Computed values

| Crystal | System | Functional | Remark | Hf 4f7/2 binding energy shift relative to the substrate peak [eV] |
|---|---|---|---|---|
| bare monoclinic HfO2(001) | surface Hf atom (bonded to 6 O, and to C of the adsorbate; 1.1 Å below the adsorbate-free surface's top heavy atom) beside reacted AlMe2(OiPr) (split into C4H10AlO (on Hf and O) and CH3 (on Hf)), coverage 0.95 per nm² | PBEsol ΔSCF on r2SCAN+rVV10 geometries | its lab check passed, but had no case like this; the surface is metastable, as it has a lower form; other products may be lower; less sure for a transition metal in a compound | -0.10 |